Calculations on Sr6TiO8 (Fm-3m) with PET-OMAD-S (machine-learned potential) yield a softest optical mode frequency at q = 0 (negative if unstable) of 71.64 1/cm, an average lattice thermal conductivity at 300 K of 3.865 W m-1 K-1 and a direction-averaged lattice contribution to the thermal conductivity at 300 K with every element isotopically pure of 3.873 W m-1 K-1.